The reaction MoCl5 → MoCl4* + Cl* at a full inhibitor layer of acetic acid (bound by AcOH + OH* → C2H3O2* + H2O; 3.9 per nm²) on a-Ta2O5 with a surface OH coverage of 4.7 per nm² (1.27 nm² slab cell, gas phase at 10 Pa) was studied in transition-state theory on HSE06-D3(BJ)//r2SCAN+rVV10 (remark: not checked against measurements; a lower path may exist; from a constrained structure, not a true saddle; one patch of a glass that a learned potential made; the product can fall back, so it assumes a further step that takes 1 s; the reference layer relaxed to a lower form; the slab has a lower form; the top may be a constrained point on the way into the layer; with estimated vibrations), where its lg(r_net / s⁻¹) per site, competing pathways excluded, T = 250 °C equals -4.6, its lg(r_net / s⁻¹) per site, competing pathways excluded, T = 400 °C equals -6.0 and its lg(r_net / s⁻¹) per site, competing pathways excluded, T = 550 °C equals -7.3.